Calculations on an O atom (bonded to 3 In; 3.56 Å from the defect) at interstitial H (charge -1; as a hydroxyl; nearest metals In at 2.3 Å, Ga at 2.5 Å, In at 2.5 Å, Ga at 2.8 Å and Zn at 3.0 Å) in amorphous InGaZnO4 generated with a cooling rate of 3 K/ps with HSE06 on r2SCAN geometries (remark: such values missed their lab check; a learned potential made the glass; metals trap two of the electrons, and in HSE06 such forms are almost never as stable as charge +1) yield a quadrupole coupling C_Q of ¹⁷O of 4.80 MHz.
With DFT (r2SCAN), we obtain for an O atom (bonded to 4 In at 2.08 to 2.40 Å) in amorphous 10:1:1 indium-gallium-zinc oxide (defect-free, quenched sample 4) (remark: such values missed their lab check; a learned potential made the glass) a quadrupole coupling C_Q of ¹⁷O of 1.44 MHz and a field-gradient asymmetry η of 0.75.